1. EuMnOS in P63mc: r2SCAN electron mass (in the ab plane) 2.1 m_e, electron mass (along c) 1.1 m_e
2. monoclinic KMgZnCl5 in C2/c, monoclinic: r2SCAN+rVV10 electron mass (along b) 0.41 m_e, electron mass (at 8° from the normal to the ab plane) 0.42 m_e, electron mass (at 8° from a) 0.48 m_e
3. monoclinic K2Zn3SnP4 in Cm, monoclinic: r2SCAN electron mass (along b) 0.11 m_e, electron mass (at 2° from c) 0.14 m_e, electron mass (at 2° from the normal to the bc plane) 2.1 m_e
4. monoclinic Li3YNp2Se6 in C2/m, monoclinic: r2SCAN electron mass (along a) 0.32 m_e, electron mass (along b) 0.32 m_e, electron mass (normal to the ab plane) 0.58 m_e
5. monoclinic C12H16ClN in P21, monoclinic: r2SCAN+rVV10 electron mass (along a) 4.9 m_e, electron mass (along b) 18 m_e
6. orthorhombic LiSiB6 in Cmce, orthorhombic: r2SCAN electron mass (along a) 0.47 m_e, electron mass (along b) 0.62 m_e, electron mass (along c) 0.77 m_e
7. rhombohedral Na2CdSnBr6 in R3, rhombohedral: r2SCAN+rVV10 electron mass (in the ab plane) 0.86 m_e, electron mass (along c) 0.57 m_e
8. K2PmScSe4 in P2/m: r2SCAN+rVV10 electron mass (at 4° from a) 0.58 m_e, electron mass (along b) 0.60 m_e, electron mass (at 4° from the normal to the ab plane) 1.2 m_e
9. monoclinic K2ThGeTe4 in P2/m, monoclinic: r2SCAN+rVV10 electron mass (along b) 0.49 m_e, electron mass (along [101]) 0.66 m_e, electron mass (at 5° from [10−1]) 19 m_e
10. trigonal NaCaRhCl6 in P-31c, trigonal: r2SCAN+rVV10 electron mass (in the ab plane) 14 m_e, electron mass (along c) 4.5 m_e
11. monoclinic UNpO5 in C2/c, monoclinic: r2SCAN electron mass (along c) 1.8 m_e, electron mass (along b) 7.1 m_e
12. hexagonal Ca10O(PO4)6 in P-6, hexagonal: r2SCAN electron mass (in the ab plane) 1.2 m_e, electron mass (along c) 0.98 m_e